Calculated properties

1. langasite-type Ba3Ga3Si2NbO14, applied [1-100]–[0001] shear of +3.6%: PET-OMat-S (machine-learned potential) E_strained − E_unstrained 2.984 meV/atom, stress in shear 1.777 GPa
2. ordered Hf0.25Ti0.75Si in Pmn2_1, -1.5% (001) biaxial strain, out-of-plane dimension fixed: DFT (LDA) E_strained − E_unstrained 8.880 meV/atom, direction-averaged in-plane stress σip (positive for tension) -6.442 GPa
3. ordered Si0.5Sn0.5 in Pmma, -3.6% isotropic strain within the (100) plane: DFT-PBEsol E_strained − E_unstrained 29.49 meV/atom, direction-averaged in-plane stress σip (positive for tension) -4.762 GPa
4. PbSnSTe in Pmm2, -1% isotropic strain within the (001) plane: SevenNet-l3i5 (machine-learned potential) E_strained − E_unstrained 1.119 meV/atom, direction-averaged in-plane stress σip (positive for tension) -0.571 GPa
5. PbHgSeTe in P63mc, +2.4% biaxial strain in the (0001) plane, other dimensions held: PET-OMAD-S+D3(BJ) (machine-learned potential) E_strained − E_unstrained 6.905 meV/atom, direction-averaged in-plane stress σip (positive for tension) 1.371 GPa
6. Ba2SrTi3O9 in Cmmm, uniaxial strain ε = +2.4% along [100]: DFT (r2SCAN) E_strained − E_unstrained 6.225 meV/atom, applied uniaxial stress (σ > 0 for tension) 6.841 GPa
7. Hg4Zn4S7Se in P3m1, uniaxial strain ε = -1.5% along [0001]: hybrid DFT (HSE06) (remark: doubtful: it includes the strain energy of another functional's geometry) E_strained − E_unstrained -0.680 meV/atom
8. K3TaNb2O9 in Amm2, +4.5% biaxial strain in the (100) plane, other dimensions held: DFT (r2SCAN) E_strained − E_unstrained 31.47 meV/atom, direction-averaged in-plane stress σip (positive for tension) 7.319 GPa
9. Ta2Nb2CuAgAl10 in I4/mmm, +2% biaxial strain in the (001) plane: PET-MAD-S 1.6 (machine-learned potential) E_strained − E_unstrained 11.43 meV/atom, direction-averaged in-plane stress σip (positive for tension) 5.641 GPa
10. SiO2 in I4/mmm, +1% biaxial strain in the (001) plane: DFT (r2SCAN) E_strained − E_unstrained 1.780 meV/atom, direction-averaged in-plane stress σip (positive for tension) 1.845 GPa
11. HfWO4 in P4/mmm, uniaxial strain ε = +0.75% along [001]: MACE-MPA-0 (machine-learned potential) E_strained − E_unstrained 0.912 meV/atom, applied uniaxial stress (σ > 0 for tension) 3.595 GPa
12. Pb6SeS5 in C2/m, -1.5% isotropic strain within the (010) plane: DFT (LDA) E_strained − E_unstrained 3.790 meV/atom, direction-averaged in-plane stress σip (positive for tension) -1.762 GPa